[r²SCAN] Cu2MnGeSe4 [I-42m], neutral O interstitial, 32-atom cell: density of states within about 0.4 eV of the Fermi level = 0.073 states/eV per atom, spin polarisation near the Fermi level = 28.51 %, net spin moment of the cell = 20 μB, largest spin moment on one atom = 4.406 μB
[MEAM (force field)] Pt4Mo5 [I4/mmm, No. 139] (remark: without LO-TO splitting): top optical phonon = 335 cm-1
[HSE] HgCd2SeTe2 [Cm, No. 8], (010) facet, 4.5 Å thin film: electron affinity = 3.40 eV
[TASK] Cd3MgSSe3 [Cm, No. 8], (010) facet, 6.4 Å thin film: ionization energy = 6.18 eV
[r2SCAN+D3(BJ)-ATM] rock-salt ScS, In substitutional on Sc, site fraction 1/27: density of states within about 0.4 eV of the Fermi level = 0.476 states/eV per atom
[HISS] Sb3AsS6, sheet: computed widest gap near the Fermi level = 1.715 eV, computed gap between filled and empty levels = 1.715 eV
[MS0] Heusler TiCo2Al [Fm-3m], Cr substituting for Ti, 1 in 8 (remark: doubtful: it includes the strain energy of another functional's geometry): substitution energy = 1.56 eV
[GGA-PBEsol] InTlNa2S4 [P2/m, No. 10], Cd substitutional on Tl, site fraction 1/4: substitution energy = 0.02 eV
[MACE-MPA-0 (machine-learned potential)] AlNb2C MAX phase [P6_3/mmc, No. 194], O substitutional on C, site fraction 1/8: substitution energy = -0.61 eV
[HISS] HfTiMo2W2O18 [I4mm]: computed band gap = 0.00 eV
[r²SCAN] Ce2Ni2Al3Si5 [Cm]: volume = 16.4 Å³/atom
[r²SCAN] SnSi5C4Ge2 [Pmm2, No. 25], N substitutional on C (site 1 of 4), site fraction 1/16: substitution energy = 0.19 eV